Crystal & Case & Theory & Remark & E_seg vs. substitutional solute in bulk MoSi₂ (E_seg < 0: segregation favored) [eV] \\
\hline
Mn substituting for Mo at the coincidence interface of tetragonal MoSi2(110) with Ta-terminated WC-type TaN(0001) & substituting on the most compressed Mo site, one solute atom per 0.71 nm², matched at 4:9 surface cells, rotated by 0.1°, TaN strained by 2.8% and 2.5% & r²SCAN & not checked against measurements; an idealized interface, with no sites tried inside the TaN & 0.00 \\